First-principles data

compound & space group & observed & functional & remark & formation enthalpy [eV atom⁻¹] \\
\hline
orthorhombic CoRh2Mo & #63 & - & MACE-MPA-0 (machine-learned potential) & - & -0.2 \\
orthorhombic Co4Ru2MoNb & #65 & - & r²SCAN & doubtful: it includes the strain energy of another functional's geometry & 0.0 \\
cubic HfCa6S8 & #225 & - & SCAN & doubtful: it includes the strain energy of another functional's geometry & -2.4 \\
tetragonal Al2ZnTa & #139 & - & WC & - & -0.2 \\
Ba5Bi2O2 & P4/mmm & - & SCAN & - & -1.9 \\
orthorhombic ZnMg2PbTe4 & #25 & - & HSE06 & - & -0.7 \\
FeRh4CuGa2 & P4/mmm & - & PET-OMat-S (machine-learned potential) & - & -0.4 \\
kesterite Cu2ZnSiS4 & I-4 & - & PET-OMat-S (machine-learned potential) & - & -0.6 \\
monoclinic Y3ScGeBiTe2 & #6 & - & HSE06 & - & -1.3 \\
tetragonal Cd2Os2LaC & #123 & - & HSE06 & - & 0.1 \\
Y2Sb2Te3 & R-3m & - & rVV10 & - & -0.2 \\
monoclinic Ni2Co & #12 & - & OFR2 & doubtful: it includes the strain energy of another functional's geometry & 0.0 \\
monoclinic HgCdSn2S4 & #10 & - & BLYP & doubtful: it includes the strain energy of another functional's geometry & -0.2 \\
monoclinic Ta3Si5Ge & #5 & - & PET-MAD-S 1.6 (machine-learned potential) & - & -0.4 \\
cinnabar (HgS) & #154 & formation enthalpy -58.2 kJ/mol (298 K, red form) & RPA@r2SCAN & - & -0.3 \\
orthorhombic CdB2O4 & #66 & - & PBEsol & - & -2.0 \\